Simulation summary

We ran r2SCAN on monoclinic Ca4GeSb [C2/c, No. 15] and found that its nearest-neighbour bond length d(Ca–Ge) is 3.04 Å and its nearest-neighbour bond length d(Ca–Sb) is 3.23 Å.

We ran r2SCAN+rVV10 on trigonal Cs2BaTa6O3Br15 [P-31c, No. 163] and found that its nearest-neighbour bond length d(Ta–O) is 1.93 Å, its nearest-neighbour bond length d(Ta–Br) is 2.61 Å, its nearest-neighbour bond length d(Ba–O) is 2.73 Å and its nearest-neighbour bond length d(Cs–Br) is 3.61 Å.

When monoclinic SmPuN2Br [P2_1/m, No. 11] is calculated with r2SCAN, the nearest-neighbour bond length d(Pu–N) is 2.13 Å, the nearest-neighbour bond length d(Sm–N) is 2.32 Å and the nearest-neighbour bond length d(Sm–Br) is 3.15 Å.

We ran r2SCAN+rVV10 on monoclinic C13H16S5 [P2_1, No. 4] and found that its nearest-neighbour bond length d(C–H) is 1.09 Å, its smallest carbon–carbon separation d_min is 1.36 Å and its nearest-neighbour bond length d(C–S) is 1.66 Å.

When monoclinic La3RhAu2 [C2/m, No. 12] is calculated with r2SCAN, the nearest-neighbour bond length d(La–Rh) is 2.89 Å and the nearest-neighbour bond length d(La–Au) is 3.06 Å.

We ran r2SCAN on hexagonal Zr6FeZn2 [P-62m, No. 189] and found that its nearest-neighbour bond length d(Zr–Fe) is 2.57 Å and its nearest-neighbour bond length d(Zr–Zn) is 2.93 Å.

We ran r2SCAN on tetragonal Mg2Ru5SnSi2 [P4/mbm, No. 127] and found that its nearest-neighbour bond length d(Ru–Si) is 2.34 Å, its nearest-neighbour bond length d(Ru–Sn) is 2.67 Å and its nearest-neighbour bond length d(Mg–Si) is 2.80 Å.

We ran r2SCAN on ScAuAl [P-62m] and found that its nearest-neighbour bond length d(Au–Al) is 2.62 Å and its nearest-neighbour bond length d(Sc–Au) is 2.87 Å.

We ran r2SCAN+rVV10 on monoclinic Cu2Mg2(PO4)2(OH)2·5H2O [C2/c, No. 15] and found that its nearest-neighbour bond length d(H–O) is 0.97 Å, its nearest-neighbour bond length d(P–O) is 1.51 Å, its nearest-neighbour bond length d(Cu–O) is 1.94 Å and its nearest-neighbour bond length d(Mg–O) is 2.03 Å.

When PrCoGe3 [I4mm] is calculated with r2SCAN, the nearest-neighbour bond length d(Co–Ge) is 2.28 Å and the nearest-neighbour bond length d(Pr–Ge) is 3.12 Å.

We ran r2SCAN on monoclinic La2Rh3Cu7 [P2/m, No. 10] and found that its smallest copper–copper separation d_min is 2.46 Å, its nearest-neighbour bond length d(Rh–Cu) is 2.54 Å and its nearest-neighbour bond length d(La–Cu) is 2.92 Å.

When Ni2Al2Si [Pmmn] is calculated with r2SCAN, the nearest-neighbour bond length d(Ni–Si) is 2.33 Å and the nearest-neighbour bond length d(Ni–Al) is 2.34 Å.

When triclinic C14H6Br4F4I2N6 [P-1, No. 2] is calculated with r2SCAN+rVV10, the nearest-neighbour bond length d(C–I) is 2.09 Å.

When orthorhombic Cu8GeS6 [Pmn2_1, No. 31] is calculated with r2SCAN, the nearest-neighbour bond length d(Ge–S) is 2.19 Å and the nearest-neighbour bond length d(Cu–S) is 2.20 Å.

We ran r2SCAN+U on ZnNiGe2O6 [P21/c] and found that its nearest-neighbour bond length d(Ge–O) is 1.72 Å, its nearest-neighbour bond length d(Zn–O) is 1.97 Å and its nearest-neighbour bond length d(Ni–O) is 2.04 Å.

When HfMn3Pd12 [P4/mmm] is calculated with r2SCAN, the nearest-neighbour bond length d(Mn–Pd) is 2.75 Å, the smallest palladium–palladium separation d_min is 2.75 Å and the nearest-neighbour bond length d(Hf–Pd) is 2.78 Å.